First-principles data

1. ZnMn2WN4 (P-42m), temperature: 300: HSE share of the heat-carrying phonons' scattering that is by four-phonon collisions at 300 K by the Boltzmann equation in HSE06 8.1 %, free path beyond which half of the heat is carried at 300 K by the Boltzmann equation in HSE06 131.3 nm
2. Te2Se (P31): r2SCAN+rVV10 volume 32.0 Å³ per atom
3. tungsten trioxide (C2), (100) face: r²SCAN ionization potential 8.11 eV
4. half-Heusler TaIrGe, (111) face: r2SCAN+rVV10 (remark: may be polar) surface energy 2.52 J/m²
5. HfTa9Nb2C6 (P31m): r²SCAN resistivity at 300 K 27.1 μΩ cm
6. CuAl3SiAs4Te (P1), (1-10) face: r²SCAN surface energy 0.80 J/m²
7. Fe4O5 (P21), gap: own, wavelength: 589, thickness: 30: r2SCAN+U with independent particles and r2SCAN+U's gap, at long wavelengths long-wave refractive index by independent particles 2.56, long-wave birefringence by independent particles 0.268
8. GaAl2C (R-3m): r²SCAN energy of formation -0.02 eV per atom